Computed values

At the r2SCAN+U level, Ca2NiPaO6 in C2/m shows a formation energy of -2.93 eV per atom.

According to DFT (r2SCAN), Pt5Cu2Al in Pbam has a formation energy of -0.44 eV per atom.

At the DFT (r2SCAN) level, Rh₂Ga₅ in C2/c, No. 15 shows a formation energy of -0.49 eV per atom.

According to DFT (r2SCAN), Ti3Fe2Pd2As4 in Pm has a formation energy of -0.66 eV per atom.

At the r2SCAN+rVV10 level, BaCuSbSe₃ in P2₁/m, No. 11 shows a formation energy of -0.95 eV per atom.

At the DFT (r2SCAN) level, Co₂Pt₂GeSi in P4mm, No. 99 shows a formation energy of -0.31 eV per atom.

At the DFT (r2SCAN) level, Na3Y2PuO6 in C2/m shows a formation energy of -2.93 eV per atom.

At the DFT (r2SCAN) level, Ca₂AuGa₃ in Pmm2, No. 25 shows a formation energy of -0.67 eV per atom.

At the DFT (r2SCAN) level, GaO in P41212 shows a formation energy of -1.71 eV per atom.

At the DFT (r2SCAN) level, TaNb₄Mn₅ in P4/mmm, No. 123 shows a formation energy of -0.01 eV per atom.

According to r2SCAN+U, CuCoO₂ delafossite has a formation energy of -1.05 eV per atom.

According to DFT (r2SCAN), La₂Pd₄InGa₃ in P4̄m2, No. 115 has a formation energy of -0.84 eV per atom.

At the DFT (r2SCAN) level, Sc₄Ru₂PdSn in R3̄m, No. 166 shows a formation energy of -0.68 eV per atom.

At the r2SCAN+rVV10 level, LiAg₂NpCl₈ in P2/m, No. 10 shows a formation energy of -1.51 eV per atom.

At the r2SCAN+rVV10 level, LaMnInSe₃ in P2₁/m, No. 11 shows a formation energy of -1.34 eV per atom.

According to r2SCAN+rVV10, Cs₂KYAs₂ in Ibam, No. 72 has a formation energy of -0.94 eV per atom.

At the r2SCAN+U level, Cu₂Al₆O₅(BO₃)₄ in Cm, No. 8 shows a formation energy of -2.80 eV per atom.

At the DFT (r2SCAN) level, Sr₂AmRuO₆ in P2₁/c, No. 14 shows a formation energy of -2.57 eV per atom.

According to r2SCAN+rVV10, C₁₄H₁₄IN₃O₃S in P1̄, No. 2 has a formation energy of -0.15 eV per atom.

According to r2SCAN+rVV10, C10H10Br4I2N2O2U in P-1 has a formation energy of -0.45 eV per atom.

At the DFT (r2SCAN) level, Ag₂CuPt₂O₆ in C2/m, No. 12 shows a formation energy of -0.51 eV per atom.

According to DFT (r2SCAN), Ni₆Rh₅Cu in Cmmm, No. 65 has a formation energy of 0.03 eV per atom.

At the DFT (r2SCAN) level, BaCuSn2 in Cmmm shows a formation energy of -0.45 eV per atom.

According to r2SCAN+U, Ba₂UF₈ in I4/mmm, No. 139 has a formation energy of -4.10 eV per atom.

According to r2SCAN+rVV10, V₂CS₂ in P3̄m1, No. 164 has a formation energy of -0.89 eV per atom.

According to DFT (r2SCAN), Pt₃IrO₈ in P6₃mc, No. 186 has a formation energy of -0.59 eV per atom.

At the DFT (r2SCAN) level, Sr₂Cu₂SbAs in P6̄m2, No. 187 shows a formation energy of -0.87 eV per atom.

According to r2SCAN+U+rVV10, KCuNpCl6 in P-31c has a formation energy of -1.83 eV per atom.

At the DFT (r2SCAN) level, LaRuGa in C2/m shows a formation energy of -0.54 eV per atom.

At the DFT (r2SCAN) level, Hf5Al3 in P63/mcm shows a formation energy of -0.34 eV per atom.

According to DFT (r2SCAN), Sc₂Ir₂Al in Immm, No. 71 has a formation energy of -1.03 eV per atom.

According to DFT (r2SCAN), Y₂Mg₃Pt₄ in P2₁/c, No. 14 has a formation energy of -1.03 eV per atom.